DFT results

Crystal & Case & Functional & Remark & Result \\
\hline
Ir(111), with a quarter layer of O in fcc hollows (2×2) & C atom (in C5H4N; bonded to H, N and C) of reacted pyridine (split into C5H4N (on Ir and O) and H (on Ir)), coverage 0.98 per nm² & RPBE ΔSCF on r²SCAN+rVV10 geometries & its lab check passed, but had no case like this; other products may be lower & carbon 1s electron binding energy below the Fermi level after calibration against a single experimental peak 284.60 eV \\
clean Mo(110) & C atom (in CH3; bonded to 3 H, and to 3 Mo of the surface) of reacted AlMe2(OiPr) (split into C4H10AlO (on Mo) and CH3 (on Mo)), adsorbed at an areal density of 0.89/nm² & PBEsol ΔSCF on r²SCAN+rVV10 geometries & its lab check passed, but had no case like this; other products may be lower & carbon 1s electron binding energy below the Fermi level after calibration against a single experimental peak 284.37 eV \\
clean Rh(111) & C atom (bonded to H, C and N, and to Rh of the surface; one of 2 alike) of intact adsorbed pyrrole, adsorbed at an areal density of 1.01/nm² & RPBE ΔSCF on r²SCAN+rVV10 geometries & its lab check passed, but had no case like this & carbon 1s electron binding energy below the Fermi level after calibration against a single experimental peak 285.30 eV \\
gaseous trimethoxy(propyl)silane (Si(nPr)(OMe)3) & C atom (bonded to 2 H and 2 C), isolated-molecule calculation & PBEsol ΔSCF on r²SCAN+rVV10 geometries & - & C 1s CEBE (vs. vacuum, calibrated to one measured line) 290.63 eV; carbon 1s core-electron binding energy shift (ΔCEBE) from C bonded to 4 H in gaseous CH$_{4}$ -0.21 eV \\
clean Ru(0001) & C atom (in C2H6Pt; bonded to 3 H and Pt; one of 2 alike) of reacted Pt(MeCp)Me3 (split into C2H6Pt (on Ru), C6H7 (on Ru) and CH3 (on Ru)), adsorbed at an areal density of 0.99/nm² & r²SCAN ΔSCF on r²SCAN+rVV10 geometries & its lab check passed, but had no case like this; other products may be lower & carbon 1s electron binding energy below the Fermi level after calibration against a single experimental peak 283.32 eV \\
α-quartz SiO2(0001) with 9.7 geminal silanols per nm² & C atom (bonded to 2 H, C and Al; one of 3 alike) of intact adsorbed AlEt3, coverage 0.70 per nm² & HSE06 ΔSCF on r²SCAN+rVV10 geometries & its lab check passed, but had no case like this & C 1s core-level binding energy (CLBE, from the surface's pre-adsorption vacuum level, aligned to one measured peak) 288.41 eV \\
hydroxylated (-111) face of monoclinic-phase HfO$_{2}$ bearing 2.3 terminal and 2.3 bridging OH groups per square nanometer & C atom (in CHO2; bonded to H and 2 O) of reacted HCOOH (split into CHO2 (on Hf) and H (on O)), adsorbed at an areal density of 0.76/nm² & r²SCAN ΔSCF on r²SCAN+rVV10 geometries & its lab check passed, but had no case like this; other products may be lower; less sure, as electrons probably drifted into a level that the hole pulls down & C 1s core-level binding energy (CLBE, from the surface's pre-adsorption vacuum level, aligned to one measured peak) 293.92 eV \\
clean RuAl(110) & C atom (bonded to 3 H and Pt) of intact adsorbed Pt(MeCp)Me3, adsorbed at an areal density of 1.00/nm² & RPBE ΔSCF on r²SCAN+rVV10 geometries & its lab check passed, but had no case like this; partly dissociated, with a bond stretched by over 18%; at best metastable, as a reacted form is lower & carbon 1s electron binding energy below the Fermi level after calibration against a single experimental peak 283.53 eV \\
clean MgO(100) & C atom (bonded to 3 H and Al; one of 2 alike) of intact adsorbed AlMe2Cl, adsorbed at an areal density of 0.71/nm² & r²SCAN ΔSCF on r²SCAN+rVV10 geometries & its lab check passed, but had no case like this & C 1s core-level binding energy (CLBE, from the surface's pre-adsorption vacuum level, aligned to one measured peak) 287.88 eV \\
bare α-Al2O3(0001) & C atom (in C3H5O2; bonded to 2 H and 2 C) of reacted EtCOOH (split into C3H5O2 (on Al) and H (on O)), coverage 0.73 per nm² & PBEsol ΔSCF on r²SCAN+rVV10 geometries & other products may be lower & C 1s core-level binding energy (CLBE, from the surface's pre-adsorption vacuum level, aligned to one measured peak) 290.60 eV \\
clean W(110) & C atom (bonded to H and 2 N, and to W of the surface) of intact adsorbed imidazole, adsorbed at an areal density of 0.88/nm² & r²SCAN ΔSCF on r²SCAN+rVV10 geometries & its lab check passed, but had no case like this & carbon 1s electron binding energy below the Fermi level after calibration against a single experimental peak 285.20 eV \\
Si(100)-(2×1), with one Cl on each dimer atom & C atom (in C11H13Hf; bonded to H, 2 C and Hf; one of 10 alike) of reacted HfCp2Me2 (split into C11H13ClHf (with Cl from the slab, with no bond to the surface) and CH3 (on Si)), coverage 0.85 per nm² & PBEsol ΔSCF on r²SCAN+rVV10 geometries & its lab check passed, but had no case like this; other products may be lower & C 1s core-level binding energy (CLBE, from the surface's pre-adsorption vacuum level, aligned to one measured peak) 289.78 eV \\
clean NiAl(110) & C atom (in C2H6Ga; bonded to 3 H and Ga; one of 2 alike) of reacted GaMe3 (split into C2H6Ga (on Ni) and CH3 (on Al and Ni)), adsorbed at an areal density of 1.08/nm² & RPBE ΔSCF on r²SCAN+rVV10 geometries & its lab check passed, but had no case like this; other products may be lower & carbon 1s electron binding energy below the Fermi level after calibration against a single experimental peak 283.35 eV \\
bare C54-TiSi2(001) & C atom (bonded to H and 2 C, and to Ti of the surface; one of 4 alike) of intact adsorbed CoCp2, coverage 0.64 per nm² & RPBE ΔSCF on r²SCAN+rVV10 geometries & its lab check passed, but had no case like this; the thin slab distorts; the surface is metastable, as it has a lower form; partly dissociated, with a bond stretched by over 18% & carbon 1s electron binding energy below the Fermi level after calibration against a single experimental peak 284.34 eV \\
gaseous di-sec-butylamine (HNsBu2) & C atom (bonded to 3 H and C; the 2nd highest in binding energy of 3 such), isolated-molecule calculation & RPBE ΔSCF on r²SCAN+rVV10 geometries & - & C 1s CEBE (vs. vacuum, calibrated to one measured line) 290.07 eV; carbon 1s core-electron binding energy shift (ΔCEBE) from C bonded to 4 H in gaseous CH$_{4}$ -0.77 eV \\
gaseous ethylbenzene (PhEt) & C atom (bonded to H and 2 C; the 3rd highest in binding energy of 3 such; one of 2 alike), isolated-molecule calculation & PBEsol ΔSCF on r²SCAN+rVV10 geometries & - & C 1s CEBE (vs. vacuum, calibrated to one measured line) 290.08 eV; carbon 1s core-electron binding energy shift (ΔCEBE) from C bonded to 4 H in gaseous CH$_{4}$ -0.76 eV \\
β-Si$_{3}$N$_{4}$(0001) termination carrying 6.0 NH$_{2}$ + 6.0 NH per nm² & C atom (in C3H9Si; bonded to 3 H and Si; one of 3 alike) of the adsorbed product of the step N-H* + SiMe3Cl → N-SiMe3* + HCl, adsorbed at an areal density of 0.67/nm² & PBEsol ΔSCF on r²SCAN+rVV10 geometries & its lab check passed, but had no case like this; the product may have lower forms & C 1s core-level binding energy (CLBE, from the surface's pre-adsorption vacuum level, aligned to one measured peak) 288.47 eV \\